formula, space group, system, method, remark, ³¹P principal hyperfine coupling constant (smallest in magnitude) [MHz], ³¹P hyperfine parameter A_yy (principal value of intermediate magnitude) [MHz], ³¹P principal hyperfine coupling constant (largest in magnitude) [MHz]
alpha-quartz silica, "P3221, #154", "phosphorus substituting for silicon paired with fluorine substituting for oxygen, charge +1, spin 1/2, about C1 symmetry, nucleus: P with 3 O at 1.53 to 1.55 Å, part of the defect and with the most spin", HSE06, this charge is never the stable one; the isotropic part lacks core polarization, 2711, 2712, 3265
zinc-blende GaP, F-43m, "interstitial H, charge 0, spin 1/2, about C3v symmetry, nucleus: P with 1 H at 1.50 Å and 4 Ga at 2.38 to 2.63 Å, 2.63 Å from the atom with the most spin", HSE06, this charge is never the stable one; the isotropic part lacks core polarization, 103, 152, 152
4H-SiC, P63mc, "P on Si's site next to interstitial C, 4H polytype, charge 0, spin 1/2, on the hexagonal site of Si, about Cs symmetry, nucleus: P with 4 C at 1.67 to 1.82 Å, part of the defect, 1.67 Å from the atom with the most spin", HSE06, the isotropic part lacks core polarization, -54.3, -57.3, -67.3